Computed values

compound & space group & case & functional & remark & result \\
\hline
Si (silicon) & - & boron–nitrogen complex (BSi–NSi), charge -1, C3v symmetry, local vibrational mode: the 2nd highest of 2, 2-fold degenerate & r²SCAN & - & change in harmonic vibrational frequency on ¹⁵N labelling of the ¹⁴N atom of the defect -17.7 1/cm \\
monoclinic hafnia & - & tungsten–hydrogen complex (W(Hf)–H(i)), charge -1, C1 symmetry, local vibrational mode: the 2nd highest of 2, a bend or wag of H across its bond to W & r²SCAN & - & change in harmonic wavenumber upon deuteration at the defect's H site -334.7 1/cm; harmonic frequency ratio r = ω(H)/ω(D) for deuterium substitution of the defect's hydrogen 1.377 \\
4H-silicon carbide & P63mc, no. 186 & nitrogen–oxygen complex (N(C)–O(i)), 4H polytype, charge -1, Cs symmetry, local vibrational mode: the 2nd highest of 2 found about its light atoms, mostly of atoms other than the defect's O and N, in a phonon gap & r²SCAN & its lab check passed, but had no case like this; further local modes may be missing & harmonic wavenumber shift Δν on substituting ¹⁸O for ¹⁶O at the defect's oxygen site -0.8 1/cm; change in harmonic vibrational frequency on ¹⁵N labelling of the ¹⁴N atom of the defect -1.5 1/cm \\
α-quartz silicon dioxide & - & carbon–hydrogen complex (C(Si)–H(i)), charge -1, C1 symmetry, local vibrational mode: the 4th highest of 6, in a phonon gap & r²SCAN & its lab check passed, but had no case like this & harmonic isotopic shift Δν relative to ¹²C on ¹³C labeling of the defect's C atom -10.8 1/cm \\
GaN (gallium(III) nitride) & - & boron–zinc complex (BGa–ZnGa), charge -1, C1 symmetry, local vibrational mode: the 6th highest of 8, in a phonon gap & r²SCAN & its lab check passed, but had no case like this & ¹¹B→¹⁰B isotope shift of the harmonic frequency for the defect's B atom 4.2 1/cm \\
zircon-type hafnium orthosilicate & - & boron incorporated on the silicon sublattice (BSi), charge -1, D2d symmetry, local vibrational mode: the 2nd highest of 3, 2-fold degenerate, in a phonon gap & r²SCAN & its lab check passed, but had no case like this & ¹¹B→¹⁰B isotope shift of the harmonic frequency for the defect's B atom 26.4 1/cm \\
α-Al2O3 & R-3c & interstitial H next to interstitial H, charge 0, Ci symmetry, local vibrational mode: the 2nd highest of 5, mainly a rattling of the whole H2 molecule & r²SCAN & - & isotope shift of the harmonic frequency on replacing both H atoms of the defect with D -327.1 1/cm; harmonic frequency ratio r = ω(H,H)/ω(D,D) for the doubly deuterated defect 1.347 \\
HfZrO4 (HZO) & Pc, no. 7 & vacancy–hydrogen complex (V(O)–H(i)), polar orthorhombic phase, Hf and Zr in alternate (001) planes, charge -3, at a 3-fold site of O, C1 symmetry, local vibrational mode: the 2nd highest of 3 & r²SCAN & - & change in harmonic wavenumber upon deuteration at the defect's H site -322.0 1/cm; harmonic frequency ratio r = ω(H)/ω(D) for deuterium substitution of the defect's hydrogen 1.396 \\
monoclinic gallium(III) oxide & - & indium–hydrogen complex (In(Ga)–H(i)), charge +1, at a 6-fold site of Ga, C1 symmetry, local vibrational mode: the 2nd highest of 3, a bend or wag of H across its bond to O & r²SCAN & - & change in harmonic wavenumber upon deuteration at the defect's H site -332.6 1/cm; harmonic frequency ratio r = ω(H)/ω(D) for deuterium substitution of the defect's hydrogen 1.378; ¹⁶O → ¹⁸O isotope shift of the harmonic frequency for an O atom 1.00 Å from the defect H atom -2.0 1/cm \\
beta-Si3N4 & P63/m & C on Si's site next to O on N's site, charge 0, Cs symmetry, local vibrational mode: the only one, mainly a stretch of N-C & r²SCAN & may lie within the host's longitudinal optical band & harmonic isotopic shift Δν relative to ¹²C on ¹³C labeling of the defect's C atom -23.5 1/cm; Δω_harm (¹⁴N → ¹⁵N at an N site 1.44 Å from the defect C) -8.5 1/cm \\